## MgCd2HgSe4 [P3m1]
PET-OMat-S (machine-learned potential) results
remark: without LO-TO splitting
highest Γ-point phonon frequency: 273 cm-1

## Cd4ZnHgS6 [P1]
Stillinger-Weber (force field) results
remark: without LO-TO splitting
highest Γ-point phonon frequency: 419 cm-1